* CuAgHgSiTe4 (space group I-4): PBEsol K$_0$ 52 GPa
* Ag$_2$Zn$_2$In$_2$Se$_3$S$_3$ (space group P1): SevenNet-0+D3(BJ) (machine-learned potential) K$_0$ 56 GPa
* Y$_3$AlO (space group Pm$\bar{3}$m): BEEF-vdW K$_0$ 85 GPa
* Y$_2$PdAg (space group Amm2): PBEsol K$_0$ 81 GPa
* Mg2HgGe (space group Fm-3m): r²SCAN K$_0$ 61 GPa
* OsInO$_4$ (space group P2$_1$/c): r²SCAN (remark: doubtful) K$_0$ 208 GPa
* KBSiS4 (space group I-4): PET-OMAD-S (machine-learned potential) K$_0$ 43 GPa
* Ti$_2$Ir (space group I4/mmm): PET-OMat-S (machine-learned potential) K$_0$ 173 GPa